First-principles data

r2SCAN+rVV10 predicts that the reaction O-H* + Mo(cht)(CO)3 → O-Mo(CO)3(cht·H)* (Mo(cht)(CO)3 = tricarbonyl(cycloheptatriene)molybdenum) at a full inhibitor layer of trimethoxy(propyl)silane (bound by Si(nPr)(OMe)3 + H* → SiC5H13O2* + CH4O; 2.8 per nm²), less one molecule per cell, on amorphous SiO2 film surface with an areal OH density of 4.1/nm² (supercell area of 1.45 nm²) (remark: an unconfirmed saddle; one patch of a glass that a learned potential made; the slab has a lower form) has a Bader charge of the reacting O atom at the transition state of -1.52 e, a Bader charge of the reacting H atom at the transition state of 0.26 e, a Bader charge of the reacting Mo atom at the transition state of 1.41 e and a Bader charge of the reacting C atom at the transition state of -0.22 e.
r2SCAN+rVV10 gives the reaction C3H9Si* + H2 → C3H10Si + H* at a full inhibitor layer of (dimethylamino)trimethylsilane (bound by SiMe3(NMe2) + H* → SiC3H9* + C2H7N; 2.7 per nm²) on amorphous MoO3 with 4.1 OH per nm² (a model of molybdenum's native oxide) (1.46 nm² cell) (remark: one patch of a glass that a learned potential made) a Bader charge of the reacting O atom at the transition state of -1.33 e and a Bader charge of the reacting Si atom at the transition state of 2.93 e.
r2SCAN+rVV10 gives the reaction [C5H6O2]H* + HfCp(NMe2)3 → [C5H6O2]Hf(C5H5)(NMe2)2* + HNMe2 (HfCp(NMe2)3 = (cyclopentadienyl)tris(dimethylamido)hafnium) at a full inhibitor layer of acetylacetone (enol) (bound by Hacac → C5H7O2* + ½ H2; 2.5 per nm²) on clean ruthenium (0001) surface (supercell area of 1.57 nm²) a Bader charge of the reacting O atom at the transition state of -1.17 e, a Bader charge of the reacting H atom at the transition state of 0.58 e, a Bader charge of the reacting Hf atom at the transition state of 2.36 e and a Bader charge of the reacting N atom at the transition state of -1.21 e.
r2SCAN+rVV10 predicts that the reaction O-H* + Hf(NMe2)4 → O-Hf(NMe2)3* + HNMe2 (Hf(NMe2)4 = tetrakis(dimethylamido)hafnium) at a full inhibitor layer of bis(dimethylamino)dimethylsilane (bound by SiMe2(NMe2)2 + H* → SiC4H12N* + C2H7N; 2.0 per nm²), less one molecule per cell, on β-Si3N4(0001) with 6.0 OH/nm² and 6.0 NH/nm² (supercell area of 1.50 nm²) (remark: an unconfirmed saddle; the slab has a lower form) has a Bader charge of the reacting O atom at the transition state of -1.53 e, a Bader charge of the reacting H atom at the transition state of 0.59 e, a Bader charge of the reacting Hf atom at the transition state of 2.39 e and a Bader charge of the reacting N atom at the transition state of -1.24 e.
r2SCAN+rVV10 gives the etch step *Ir + *O → IrO(g) (the Ir is an adatom, and takes O from the terrace) on Ir(111) + 1.0 O nm⁻² (terrace) (cell area 1.02 nm²) a Bader charge of the reacting O atom at the transition state of -0.81 e.
r2SCAN+rVV10 predicts that the reaction O-H* + MoO2Cl2 → O-MoO2Cl* + HCl at a full inhibitor layer of ethanethiol (bound by EtSH + OH* → C2H5S* + H2O; 4.5 per nm²), less one molecule per cell, on amorphous Al2O3 film surface with an areal OH density of 7.2/nm² (supercell area of 1.11 nm²) (remark: one patch of a glass that a learned potential made; the slab has a lower form) has a Bader charge of the reacting O atom at the transition state of -1.34 e, a Bader charge of the reacting H atom at the transition state of 0.53 e, a Bader charge of the reacting Mo atom at the transition state of 2.57 e and a Bader charge of the reacting Cl atom at the transition state of -0.61 e.
r2SCAN+rVV10 predicts that the reaction O-H* + Ru(tmm)(CO)3 → O-Ru(CO)3(tmm·H)* (Ru(tmm)(CO)3 = tricarbonyl(trimethylenemethane)ruthenium) at a full inhibitor layer of aniline (bound by aniline + OH* → C6H6N* + H2O; 4.2 per nm²), less one molecule per cell, on amorphous HfO2 film surface with an areal OH density of 6.7/nm² (supercell area of 1.19 nm²) (remark: one patch of a glass that a learned potential made) has a Bader charge of the reacting O atom at the transition state of -1.29 e, a Bader charge of the reacting H atom at the transition state of 0.47 e, a Bader charge of the reacting Ru atom at the transition state of 0.99 e and a Bader charge of the reacting C atom at the transition state of -0.23 e.
r2SCAN+rVV10 predicts that the reaction O-H* + Hf(NEtMe)4 → O-Hf(NEtMe)3* + HNEtMe (Hf(NEtMe)4 = tetrakis(ethylmethylamido)hafnium) on hydroxylated monoclinic ZrO2(-111) facet bearing 4.5 bridging OH groups per square nanometer (supercell area of 1.33 nm²) has a Bader charge of the reacting O atom at the transition state of -1.32 e, a Bader charge of the reacting H atom at the transition state of 0.59 e, a Bader charge of the reacting Hf atom at the transition state of 2.55 e and a Bader charge of the reacting N atom at the transition state of -1.24 e.